Relaxed structures from a DFT study of interstitial H near the interface of Si3N4 on the polar faces of Al0.25Ga0.75N

They can include metastable forms and reference structures, such as a clean host or a free molecule. Learned potentials proposed many of the starting structures, and made any amorphous part.

A periodic cell (Al20Ga55H22N146Si50, charge +1), relaxed in r2SCAN:
293
Lattice="11.4786 0 0 -0.4415 11.4701 0 -0.3003 -0.2072 23.7841" pbc="T T T"
H 7.26 10.309 0.007
N 10.188 1.203 0.461
N 0.037 6.636 0.534
N 9.166 4.412 0.674
N 6.979 1.982 0.769
N 3.826 2.721 0.824
N 0.735 3.546 0.825
N 6.084 5.03 0.759
N 2.138 8.881 0.795
N 10.547 9.673 0.782
N 4.303 11.074 0.767
N 3.102 5.8 0.926
N 8.292 7.371 0.905
N 5.24 8.041 0.896
N 7.464 10.419 0.991
N 1.626 0.426 1.052
Ga 8.721 2.512 1.235
Al 0.311 1.775 1.334
Ga 10.121 7.843 1.321
Al 9.237 10.968 1.301
Ga 6.55 0.278 1.418
Ga 3.474 0.925 1.441
Ga 5.694 3.203 1.391
Ga 10.934 4.895 1.395
Ga 7.825 5.574 1.44
Al 4.76 6.269 1.442
Ga 1.788 7.029 1.365
Al 0.816 10.069 1.371
Ga 2.574 4.104 1.455
Ga 6.981 8.631 1.536
Ga 3.908 9.322 1.488
H 1.518 0.404 2.068
N 8.79 2.514 3.241
N 9.226 10.937 3.216
N 0.369 1.74 3.254
N 5.657 3.319 3.348
N 10.961 4.843 3.304
N 10.101 7.844 3.278
N 0.862 10.092 3.288
N 6.522 0.207 3.361
N 3.473 0.949 3.378
N 2.571 4.056 3.397
N 7.821 5.547 3.36
N 4.818 6.329 3.362
N 1.732 7.116 3.357
N 6.943 8.613 3.441
N 3.892 9.321 3.408
Ga 10.091 1.238 3.94
Ga 6.994 2.014 3.933
Al 3.039 5.831 3.926
Ga 10.539 9.649 3.925
Ga 1.693 0.446 4.043
Ga 3.901 2.761 3.994
Ga 0.802 3.522 3.968
Ga 9.196 4.287 3.951
Al 6.083 5.058 3.971
Ga -0.037 6.609 3.989
Ga 8.327 7.342 3.974
Al 5.213 8.075 4.011
Al 2.136 8.855 3.991
Ga 7.451 10.432 3.967
Ga 4.347 11.138 4.038
N 2.994 5.843 5.845
N 1.692 0.458 5.945
N 10.098 1.226 5.886
N 6.985 1.957 5.896
N 3.891 2.747 5.927
N 0.771 3.54 5.915
N 9.249 4.298 5.895
N 6.102 5.042 5.853
N -0.033 6.558 5.934
N 8.333 7.36 5.905
N 5.186 8.13 5.886
N 2.157 8.855 5.888
N 10.538 9.652 5.871
N 7.421 10.455 5.913
N 4.365 11.13 5.981
Al 6.548 0.212 6.535
Ga 8.758 2.499 6.515
Ga 5.668 3.26 6.538
Ga 2.566 4.051 6.531
Al 10.978 4.802 6.523
Ga 7.869 5.557 6.498
Ga 4.771 6.319 6.521
Al 1.718 7.093 6.494
Ga 10.109 7.872 6.532
Ga 6.973 8.642 6.506
Al 3.89 9.364 6.528
Ga 9.209 10.914 6.545
Ga 3.468 0.968 6.592
Ga 0.37 1.748 6.585
Ga 0.824 10.127 6.578
N 6.534 0.213 8.433
N 10.99 4.789 8.415
N 7.824 5.551 8.429
N 1.724 7.095 8.379
N 6.942 8.624 8.445
N 3.918 9.328 8.412
N 3.422 1 8.538
N 0.413 1.7 8.539
N 8.755 2.499 8.452
N 5.628 3.282 8.49
N 2.608 4.004 8.485
N 4.824 6.314 8.474
N 10.104 7.91 8.469
N 0.843 10.187 8.534
N 9.211 10.913 8.491
Ga 9.197 4.31 9.032
Ga -0.042 6.601 9.03
Ga 8.312 7.358 9.017
Al 5.219 8.089 9.033
Ga 10.081 1.232 9.12
Ga 6.978 1.996 9.097
Al 3.897 2.758 9.115
Ga 0.839 3.519 9.145
Al 6.105 5.031 9.054
Ga 3.018 5.814 9.095
Ga 2.153 8.852 9.124
Ga 7.425 10.406 9.088
Ga 4.31 11.129 9.077
Al 1.715 0.452 9.182
Ga 10.553 9.69 9.201
N 6.126 4.999 10.944
N -0.02 6.64 10.949
N 8.34 7.379 10.923
N 5.207 8.085 10.917
N 3.9 2.763 11.009
N 9.191 4.31 10.952
N 2.962 5.839 11.038
N 7.428 10.409 11.046
N 4.26 11.046 11.011
N 1.684 0.452 11.101
N 10.064 1.293 11.059
N 7.035 1.979 11.064
N 0.814 3.493 11.137
N 2.177 8.803 11.085
N 10.554 9.753 11.212
Ga 10.962 4.865 11.532
Ga 6.463 0.165 11.594
Al 8.782 2.577 11.583
Ga 5.668 3.228 11.638
Ga 7.857 5.618 11.585
Ga 4.78 6.27 11.56
Ga 10.095 7.898 11.606
Ga 6.98 8.594 11.566
Al 3.926 9.265 11.614
Ga 3.473 0.967 11.72
Al 0.347 1.704 11.663
Al 1.666 7.067 11.68
Ga 2.601 4.056 11.79
Ga 9.126 11.023 11.766
Ga 0.94 10.114 11.875
H 0.22 1.504 13.239
H 3.719 1.124 13.296
N 6.089 0.006 13.424
N 8.936 2.944 13.388
N 10.788 5.199 13.456
N 8.069 5.769 13.499
N 5.003 6.108 13.455
N 9.988 7.816 13.497
N 6.975 8.282 13.451
N 1.39 7.148 13.55
N 4.054 8.691 13.559
N 5.573 3.141 13.729
N 2.949 4.274 13.661
N 9.018 -0.006 13.804
N 1.571 9.829 13.815
H 6.546 3.392 13.947
H -0.021 4.533 13.874
Si 9.141 4.564 13.938
Si 8.39 7.414 14.006
Si 5.484 7.616 14.044
H 4.257 9.626 13.954
Si -0.218 6.839 14.117
Si 4.553 4.655 14.215
H 0.439 2.65 14.296
Si 2.379 8.341 14.317
Si 5.601 1.341 14.449
H 9.317 10.969 14.356
Si 6.953 11.18 14.486
Si 8.832 1.72 14.568
N 0.546 3.387 15.006
N 7.255 1.382 15.149
Si 2.168 3.896 15.122
Si 0.892 10.604 15.107
N 1.521 0.806 15.377
N 10.665 10.648 15.528
N 9.196 4.319 15.606
N 3.366 2.738 15.713
N 8.459 7.855 15.713
N 4.653 0.463 15.772
N 10.088 1.835 15.771
N 5.683 7.651 15.757
N 6.583 10.174 15.79
N 4.706 4.835 15.948
N -0.387 6.79 15.87
Si 10.61 3.457 16.028
N 2.801 8.045 16.008
Si -0.105 0.808 16.13
Si 3.019 1.176 16.144
H 9.036 5.114 16.211
N 1.946 5.251 16.25
Si 7.03 8.585 16.293
Si 9.8 7.583 16.746
Si 4.366 7.927 16.748
N 1.278 10.023 16.75
Si 4.536 3.344 16.841
Si 5.261 10.861 16.775
H 6.419 2.063 16.925
Si 0.496 5.75 17.003
Si 3.439 5.393 17.054
Si -0.373 10.196 17.146
Si 2.503 9.165 17.447
N 4.24 9.574 17.39
N 11.068 4.207 17.471
N 5.695 2.366 17.585
H 6.799 6.047 17.697
N 2.59 1.348 17.795
N 10.294 8.915 17.792
N -0.152 0.314 17.858
N 9.391 6.433 17.941
N 6.85 0.118 18.032
N 4.048 6.701 17.954
N 7.079 8.762 18.008
N 3.491 4.004 18.06
H 2.018 0.616 18.189
N 0.6 6.744 18.444
H 8.749 2.138 18.472
Si 7.921 5.993 18.648
Si 7.367 10.355 18.73
Si 2.662 2.733 18.791
Si 10.053 3.885 18.905
Si 5.921 1.274 19.006
N 9.63 2.204 18.979
N 8.347 4.428 19.197
Si 10.56 6.51 19.221
N 2.103 8.848 19.189
Si 10.349 0.681 19.261
N 8.971 10.667 19.362
Si 10.105 9.294 19.492
Si 6.495 8.123 19.568
Si 4.266 6.279 19.672
N 4.974 -0.059 19.816
N 1.286 3.027 19.828
Si 1.6 7.268 19.789
N 10.919 4.977 19.935
N 3.784 2.311 20
N 5.418 4.907 20.024
N 2.557 5.859 20.13
N 7.493 6.863 20.105
N 4.887 7.924 20.127
N 6.386 2.478 20.233
N 9.899 7.769 20.172
N 6.632 9.753 20.171
Si 7.1 4.046 20.289
N 2.131 0.316 20.369
Si 1.71 10.06 20.428
Si 1.119 4.659 20.458
N -0.035 9.887 20.454
Si 3.763 0.744 20.647
Si 4.883 3.374 20.606
Si 4.778 9.733 20.649
Si 1.113 1.595 20.899
N 10.974 0.937 20.991
H -0.397 10.704 20.96
Si 8.691 7.379 21.317
N 0.704 7.374 21.421
H 0.157 8.235 21.373
N 3.131 9.875 21.531
Si 7.259 10.096 21.763
N 8.354 0.291 22.006
N 7.337 4.325 22.032
N 0.774 4.831 22.178
N 9.541 6.034 22.218
N 8.214 8.756 22.178
H 7.546 0.836 22.33
N 4.05 0.937 22.337
Si 9.789 1.268 22.337
N 4.497 3.652 22.267
N 5.53 10.145 22.262
N 1.638 2.267 22.415
N 10.094 3.042 22.371
H 5.46 6.151 22.393
Si -0.167 6.244 22.489
Si 8.945 4.414 22.68
Si 5.755 4.759 22.785
Si 4.05 10.823 22.793
Si 3.414 2.42 22.881
Si 0.353 3.358 22.879
H 10.144 9.419 23.544
H 1.929 8.623 23.559
H 7.934 7.323 23.678
H 4.971 7.892 23.659

A periodic cell (Al20Ga55H22N146Si50, charge -1), relaxed in r2SCAN:
293
Lattice="11.4786 0 0 -0.4415 11.4701 0 -0.3003 -0.2072 23.7841" pbc="T T T"
H 7.416 10.278 0.086
Al 0.18 1.37 0.414
N 0.009 6.591 0.55
N 0.689 3.437 0.744
N 9.135 4.376 0.675
N 6.931 1.962 0.848
N 3.771 2.688 0.821
N 6.043 5.002 0.789
N 4.255 11.062 0.778
N 8.253 7.335 0.941
N 5.178 8.005 0.933
N 2.063 8.862 0.885
N 10.475 9.659 0.93
N 1.57 0.35 0.959
N 3.043 5.745 0.991
N 7.423 10.372 1.092
N 10.058 1.169 1.265
Ga 6.501 0.246 1.445
Ga 3.276 0.877 1.428
Ga 8.691 2.432 1.365
Ga 5.625 3.159 1.419
Ga 2.47 4.022 1.438
Ga 10.915 4.758 1.386
Ga 1.741 7.002 1.395
Ga 10.098 7.808 1.356
Ga 7.806 5.524 1.46
Al 4.706 6.226 1.472
Ga 3.847 9.314 1.502
Al 0.764 10.141 1.474
Ga 6.926 8.588 1.571
Al 9.171 10.924 1.578
H 0.371 1.703 2.577
N 10.925 4.783 3.32
N 10.063 7.782 3.327
N 6.483 0.166 3.411
N 3.441 0.912 3.388
N 8.679 2.522 3.399
N 5.588 3.292 3.386
N 2.516 4.014 3.407
N 7.779 5.516 3.39
N 4.776 6.29 3.394
N 1.69 7.07 3.4
N 3.85 9.286 3.437
N 0.814 10.033 3.382
N 6.887 8.559 3.484
N 9.149 10.809 3.454
N 0.364 1.709 3.59
Ga 10 1.194 3.923
Al 2.998 5.782 3.923
Ga 1.687 0.364 4.019
Ga 6.919 1.985 3.985
Ga 3.839 2.717 4.001
Ga 9.153 4.265 4.003
Al 6.042 5.021 3.991
Ga -0.077 6.55 4.003
Ga 8.284 7.304 3.998
Al 5.162 8.036 4.033
Al 2.098 8.809 4.021
Ga 10.511 9.572 4.017
Ga 4.301 11.11 4.048
Ga 0.775 3.529 4.053
Ga 7.37 10.369 4.053
N 10.053 1.196 5.933
N 6.071 5.012 5.881
N 2.964 5.802 5.862
N 8.3 7.331 5.941
N 5.151 8.095 5.917
N 2.135 8.813 5.926
N 1.673 0.411 5.972
N 6.931 1.924 5.959
N 3.851 2.716 5.952
N 0.743 3.526 5.993
N 9.223 4.285 5.956
N -0.063 6.519 5.965
N 10.517 9.604 5.959
N 7.364 10.416 5.996
N 4.327 11.098 6.009
Ga 8.725 2.467 6.526
Ga 7.836 5.53 6.522
Ga 4.736 6.286 6.53
Al 1.69 7.056 6.504
Ga 6.936 8.603 6.537
Al 3.86 9.335 6.544
Al 6.5 0.182 6.573
Ga 3.427 0.933 6.606
Ga 0.339 1.7 6.582
Ga 5.625 3.231 6.558
Ga 2.54 4.021 6.559
Al 10.948 4.778 6.569
Ga 10.08 7.828 6.565
Ga 0.808 10.098 6.603
Ga 9.175 10.888 6.559
N 1.705 7.067 8.396
N 3.901 9.306 8.434
N 6.504 0.192 8.473
N 8.73 2.482 8.479
N 5.601 3.266 8.518
N 2.592 3.982 8.517
N 10.97 4.77 8.46
N 7.798 5.533 8.457
N 4.803 6.293 8.493
N 10.084 7.879 8.506
N 6.922 8.596 8.479
N 9.189 10.889 8.52
N 3.402 0.98 8.565
N 0.396 1.675 8.56
N 0.83 10.162 8.569
Ga 9.172 4.292 9.043
Ga -0.056 6.58 9.05
Ga 8.292 7.333 9.037
Al 5.2 8.067 9.044
Ga 10.062 1.213 9.122
Ga 6.955 1.979 9.104
Al 3.877 2.735 9.132
Al 6.082 5.012 9.067
Ga 3.001 5.792 9.106
Ga 2.138 8.826 9.13
Ga 7.406 10.385 9.096
Ga 4.283 11.109 9.096
Al 1.696 0.432 9.196
Ga 0.821 3.492 9.154
Ga 10.534 9.669 9.207
N 8.334 7.367 10.942
N 5.203 8.076 10.927
N 3.89 2.749 11.027
N 9.181 4.309 10.964
N 6.117 4.989 10.959
N 2.958 5.828 11.05
N -0.021 6.63 10.969
N 4.248 11.033 11.034
N 1.673 0.442 11.122
N 10.054 1.286 11.067
N 7.025 1.969 11.074
N 2.176 8.783 11.09
N 7.42 10.399 11.056
N 0.809 3.483 11.155
N 10.548 9.742 11.223
Ga 10.956 4.854 11.536
Ga 6.456 0.156 11.595
Al 8.771 2.574 11.576
Ga 5.66 3.217 11.639
Ga 7.848 5.61 11.6
Ga 4.775 6.267 11.561
Ga 10.091 7.888 11.609
Ga 6.977 8.587 11.568
Al 3.92 9.253 11.621
Ga 3.463 0.954 11.739
Al 0.335 1.697 11.669
Al 1.667 7.055 11.688
Ga 2.598 4.047 11.796
Ga 9.121 11.014 11.762
Ga 0.94 10.097 11.866
H 0.197 1.528 13.247
H 3.721 1.123 13.307
N 6.106 0.019 13.429
N 8.927 2.959 13.374
N 5.028 6.124 13.449
N 10.794 5.2 13.462
N 8.076 5.776 13.514
N 10.001 7.815 13.5
N 6.995 8.294 13.455
N 1.406 7.141 13.558
N 4.08 8.688 13.56
N 5.596 3.151 13.727
N 2.973 4.299 13.658
N 9.032 -0.002 13.789
N 1.63 9.818 13.779
H 6.572 3.404 13.923
H -0.01 4.54 13.876
Si 9.147 4.568 13.942
Si 8.405 7.423 14.013
Si 5.51 7.628 14.047
H 4.271 9.626 13.952
Si -0.205 6.842 14.119
Si 4.58 4.672 14.204
H 0.483 2.69 14.282
Si 2.408 8.33 14.314
H 9.345 10.978 14.33
Si 5.636 1.361 14.451
Si 8.857 1.728 14.54
Si 6.974 11.191 14.482
N 0.591 3.408 15.011
N 7.289 1.395 15.14
Si 2.208 3.93 15.128
Si 0.965 10.614 15.057
N 1.597 0.82 15.298
N 10.732 10.658 15.422
N 9.209 4.316 15.61
N 10.14 1.852 15.693
N 3.419 2.777 15.699
N 8.48 7.874 15.714
N 4.693 0.496 15.766
N 5.71 7.678 15.755
N 6.611 10.196 15.791
N 4.753 4.879 15.925
N -0.363 6.806 15.865
Si -0.043 0.826 16.011
Si 10.642 3.47 16.021
N 2.831 8.054 16.005
Si 3.065 1.211 16.111
H 9.059 5.118 16.208
N 1.987 5.278 16.258
Si 7.055 8.61 16.301
Si 9.827 7.605 16.742
N 1.315 10.045 16.705
Si 4.603 3.389 16.817
Si 4.397 7.962 16.75
Si 5.295 10.897 16.782
H 6.481 2.091 16.912
Si 3.493 5.435 17.045
Si 0.528 5.778 17.005
Si -0.346 10.224 17.063
N -0.383 4.254 17.447
Si 2.525 9.191 17.438
N 4.257 9.611 17.368
N 5.761 2.416 17.563
N -0.107 0.356 17.712
N 2.616 1.399 17.746
H 6.828 6.093 17.706
N 10.331 8.955 17.746
N 9.415 6.47 17.943
N 6.864 0.16 18.02
N 3.576 4.049 18.037
N 4.096 6.739 17.952
N 7.095 8.803 18.009
H 2.079 0.659 18.172
H 8.705 2.239 18.271
N 0.624 6.785 18.436
Si 2.754 2.777 18.749
Si 7.944 6.046 18.664
Si 7.395 10.405 18.721
N 9.597 2.264 18.757
Si 10.053 3.938 18.867
Si 5.932 1.332 19.012
Si 10.367 0.77 19.052
N 8.366 4.487 19.216
Si 10.586 6.551 19.228
N 2.128 8.882 19.172
N 9.016 10.737 19.25
Si 10.139 9.357 19.453
Si 6.536 8.178 19.584
Si 4.303 6.33 19.681
N 5.034 -0.042 19.81
N 1.408 3.121 19.76
Si 1.619 7.313 19.792
N 3.908 2.298 19.91
N 10.951 5.003 19.904
N 5.435 4.947 20.03
N 2.592 5.92 20.121
N 7.523 6.913 20.114
N 9.917 7.835 20.15
N 4.926 7.977 20.125
N 6.439 2.525 20.238
N 6.702 9.803 20.182
N 2.203 0.354 20.298
Si 7.121 4.103 20.311
Si 1.164 4.71 20.443
N -0.003 9.955 20.412
Si 1.748 10.105 20.41
Si 3.823 0.755 20.639
N 11.059 1.087 20.623
Si 4.919 3.401 20.613
Si 4.831 9.785 20.666
Si 1.188 1.663 20.761
H -0.346 10.821 20.839
Si 8.726 7.43 21.333
N 0.705 7.401 21.413
H 0.16 8.262 21.379
N 3.167 9.913 21.514
Si 7.322 10.166 21.79
N 8.521 0.313 21.986
N 7.313 4.384 22.048
Si 10.077 1.263 22.108
H 7.756 0.947 22.236
N 0.79 4.854 22.151
N 9.544 6.067 22.209
N 8.242 8.797 22.195
N 4.079 0.963 22.321
N 1.669 2.313 22.303
N 10.061 3.106 22.257
N 4.484 3.663 22.258
N 5.569 10.212 22.265
H 5.409 6.157 22.438
Si -0.167 6.249 22.503
Si 8.931 4.419 22.68
Si 0.324 3.356 22.811
Si 5.73 4.765 22.819
Si 4.063 10.849 22.815
Si 3.397 2.421 22.878
H 1.816 8.656 23.647
H 7.907 7.276 23.713
H 4.917 7.849 23.697
H 10.051 9.485 23.694

A periodic cell (Al20Ga55H22N146Si50, charge +1), relaxed in r2SCAN:
293
Lattice="11.4786 0 0 -0.4415 11.4701 0 -0.3003 -0.2072 23.7841" pbc="T T T"
H 7.232 10.319 0.01
N 10.198 1.195 0.473
N 0.035 6.612 0.533
N 9.169 4.398 0.675
N 2.152 8.837 0.716
N 10.499 9.64 0.703
N 6.989 1.972 0.779
N 3.821 2.69 0.834
N 0.746 3.504 0.838
N 6.085 5.015 0.759
N 4.291 11.073 0.773
N 3.107 5.778 0.932
N 8.284 7.354 0.901
N 5.239 8.03 0.891
N 1.61 0.355 1.014
N 7.453 10.418 0.992
Ga 8.74 2.492 1.229
Al 0.801 10.072 1.159
Al 0.396 1.665 1.345
Ga 1.791 7.014 1.342
Ga 10.117 7.828 1.303
Al 9.237 10.963 1.274
Ga 6.527 0.273 1.415
Ga 3.348 0.872 1.423
Ga 5.686 3.182 1.376
Ga 2.575 4.079 1.446
Ga 10.943 4.862 1.382
Ga 7.826 5.558 1.433
Al 4.764 6.257 1.434
Ga 6.979 8.625 1.522
Ga 3.894 9.314 1.457
H 1.09 10.816 3.025
N 0.814 9.84 3.136
N 8.793 2.516 3.245
N 9.233 10.951 3.201
N 0.348 1.813 3.278
N 5.683 3.334 3.34
N 10.945 4.868 3.296
N 1.737 7.079 3.345
N 10.085 7.838 3.266
N 6.516 0.21 3.364
N 3.506 0.984 3.385
N 2.577 4.051 3.401
N 7.824 5.549 3.357
N 4.825 6.331 3.359
N 6.946 8.618 3.433
N 3.889 9.323 3.389
Ga 10.085 1.247 3.946
Ga 7.003 2.015 3.925
Ga 9.191 4.29 3.949
Al 3.051 5.823 3.916
Ga 10.496 9.635 3.896
Ga 3.954 2.808 3.991
Ga 0.782 3.609 3.971
Al 6.095 5.069 3.967
Ga -0.043 6.623 3.977
Ga 8.321 7.34 3.965
Al 5.218 8.08 3.998
Al 2.168 8.793 3.97
Ga 7.449 10.437 3.953
Ga 4.345 11.136 4.037
Ga 1.77 0.896 4.118
N 2.999 5.852 5.84
N 10.545 9.667 5.842
N 1.7 0.504 5.946
N 10.099 1.237 5.892
N 6.987 1.965 5.894
N 3.9 2.762 5.929
N 0.774 3.561 5.922
N 9.253 4.308 5.895
N 6.108 5.053 5.85
N -0.032 6.571 5.926
N 8.337 7.371 5.899
N 5.189 8.14 5.876
N 2.161 8.864 5.864
N 7.428 10.463 5.904
N 4.369 11.136 5.98
Al 6.555 0.219 6.53
Ga 8.756 2.51 6.516
Ga 5.68 3.274 6.541
Ga 2.573 4.066 6.535
Al 10.976 4.821 6.528
Ga 7.875 5.569 6.497
Ga 4.776 6.329 6.516
Al 1.719 7.101 6.487
Ga 10.113 7.886 6.523
Ga 6.976 8.651 6.499
Al 3.894 9.37 6.521
Ga 0.83 10.144 6.539
Ga 9.213 10.923 6.539
Ga 3.496 0.982 6.61
Ga 0.35 1.778 6.611
N 6.539 0.221 8.429
N 10.992 4.801 8.416
N 7.829 5.562 8.428
N 1.727 7.107 8.371
N 6.945 8.633 8.438
N 3.921 9.336 8.405
N 3.43 1.011 8.543
N 0.414 1.715 8.549
N 8.758 2.509 8.452
N 5.633 3.292 8.491
N 2.612 4.014 8.487
N 4.829 6.323 8.469
N 10.109 7.924 8.46
N 0.849 10.204 8.503
N 9.215 10.921 8.484
Ga 9.199 4.32 9.034
Ga -0.039 6.615 9.028
Ga 8.317 7.369 9.014
Al 5.223 8.097 9.03
Ga 10.079 1.24 9.124
Ga 6.981 2.004 9.099
Al 3.903 2.771 9.12
Al 6.11 5.042 9.055
Ga 3.023 5.827 9.094
Ga 2.155 8.866 9.115
Ga 7.43 10.413 9.086
Ga 4.318 11.134 9.079
Al 1.719 0.461 9.179
Ga 0.843 3.535 9.152
Ga 10.561 9.702 9.193
N 6.129 5.006 10.944
N -0.017 6.649 10.945
N 8.345 7.387 10.919
N 5.211 8.092 10.913
N 3.904 2.772 11.011
N 9.194 4.317 10.952
N 2.965 5.848 11.036
N 7.432 10.416 11.043
N 4.264 11.053 11.01
N 1.687 0.458 11.094
N 10.067 1.299 11.059
N 7.039 1.985 11.063
N 0.818 3.502 11.14
N 2.179 8.812 11.076
N 10.56 9.761 11.204
Ga 10.965 4.875 11.533
Ga 6.467 0.172 11.596
Al 8.785 2.584 11.585
Ga 5.672 3.235 11.641
Ga 7.861 5.627 11.586
Ga 4.784 6.277 11.56
Ga 10.099 7.907 11.605
Ga 6.984 8.601 11.565
Al 3.929 9.271 11.613
Ga 3.475 0.973 11.719
Al 0.351 1.71 11.661
Al 1.669 7.076 11.677
Ga 2.605 4.065 11.793
Ga 9.13 11.028 11.768
Ga 0.945 10.121 11.876
H 0.228 1.503 13.235
H 3.705 1.122 13.293
N 6.094 0.012 13.424
N 8.941 2.948 13.388
N 6.979 8.286 13.449
N 10.792 5.204 13.455
N 8.074 5.774 13.498
N 5.008 6.112 13.454
N 1.393 7.153 13.546
N 9.992 7.822 13.495
N 4.057 8.695 13.556
N 5.578 3.144 13.73
N 2.954 4.279 13.661
N 9.023 -0.005 13.802
N 1.574 9.833 13.813
H 6.551 3.395 13.947
H -0.017 4.537 13.874
Si 9.146 4.569 13.938
Si 8.395 7.419 14.007
Si 5.488 7.621 14.044
H 4.259 9.629 13.953
Si -0.214 6.844 14.117
Si 4.557 4.659 14.216
H 0.443 2.65 14.295
Si 2.382 8.343 14.317
H 9.322 10.971 14.356
Si 5.61 1.345 14.455
Si 6.958 11.182 14.486
Si 8.839 1.723 14.568
N 0.55 3.39 15.001
N 7.263 1.384 15.15
Si 2.172 3.897 15.121
Si 0.894 10.604 15.108
N 1.523 0.806 15.376
N 10.667 10.647 15.53
N 9.201 4.321 15.605
N 3.37 2.738 15.709
N 8.463 7.857 15.713
N 4.658 0.464 15.771
N 10.095 1.836 15.77
N 5.687 7.653 15.755
N 6.587 10.175 15.789
N 4.71 4.836 15.948
N -0.384 6.791 15.869
Si 10.616 3.457 16.027
N 2.805 8.044 16.006
Si -0.102 0.807 16.135
Si 3.022 1.176 16.142
H 9.041 5.113 16.214
N 1.949 5.252 16.247
Si 7.034 8.586 16.295
Si 9.803 7.582 16.748
Si 4.369 7.926 16.749
N 1.281 10.02 16.748
Si 4.539 3.344 16.841
Si 5.266 10.861 16.777
H 6.427 2.067 16.93
Si 0.499 5.749 17.003
Si 3.442 5.392 17.054
Si -0.37 10.194 17.149
Si 2.506 9.163 17.449
N 4.242 9.574 17.388
N 11.073 4.206 17.47
N 5.698 2.366 17.585
H 6.805 6.04 17.692
N 2.593 1.348 17.791
N 10.297 8.912 17.794
N -0.148 0.311 17.861
N 9.395 6.43 17.94
N 6.853 0.117 18.033
N 4.052 6.7 17.954
N 7.081 8.762 18.009
N 3.492 4.003 18.057
H 2.027 0.613 18.189
N 0.603 6.741 18.443
H 8.751 2.133 18.485
Si 7.924 5.987 18.645
Si 7.37 10.354 18.735
Si 2.666 2.73 18.79
Si 10.059 3.881 18.907
Si 5.919 1.272 19.009
N 9.637 2.2 18.981
N 8.351 4.423 19.196
Si 10.564 6.505 19.222
N 2.105 8.844 19.189
Si 10.355 0.678 19.27
N 8.975 10.664 19.364
Si 10.109 9.29 19.496
Si 6.497 8.119 19.569
Si 4.269 6.274 19.674
N 4.977 -0.067 19.813
N 1.291 3.021 19.825
Si 1.603 7.262 19.79
N 10.925 4.973 19.936
N 3.797 2.303 19.989
N 5.421 4.9 20.026
N 2.561 5.854 20.132
N 7.494 6.857 20.102
N 4.89 7.919 20.128
N 6.393 2.472 20.235
N 9.901 7.764 20.172
N 6.635 9.749 20.174
Si 7.104 4.04 20.289
N 2.137 0.311 20.364
Si 1.713 10.056 20.431
Si 1.123 4.649 20.465
N -0.031 9.88 20.458
Si 3.769 0.739 20.645
Si 4.888 3.366 20.611
Si 4.779 9.729 20.654
Si 1.122 1.589 20.902
N 10.982 0.93 20.994
H -0.391 10.695 20.97
Si 8.691 7.368 21.315
N 0.705 7.362 21.42
H 0.161 8.226 21.377
N 3.134 9.867 21.532
Si 7.26 10.088 21.768
N 8.365 0.278 22.017
N 7.342 4.316 22.032
N 0.773 4.818 22.184
N 9.541 6.024 22.217
N 8.212 8.744 22.176
H 7.559 0.825 22.342
N 4.063 0.934 22.33
N 4.501 3.64 22.272
N 5.53 10.141 22.266
Si 9.803 1.254 22.354
N 1.655 2.274 22.403
N 10.102 3.031 22.377
H 5.464 6.141 22.395
Si -0.168 6.231 22.487
Si 8.95 4.4 22.68
Si 5.758 4.748 22.785
Si 4.045 10.821 22.8
Si 3.416 2.405 22.89
Si 0.363 3.34 22.892
H 2.002 8.534 23.49
H 9.983 9.358 23.48
H 7.924 7.302 23.673
H 4.974 7.877 23.654
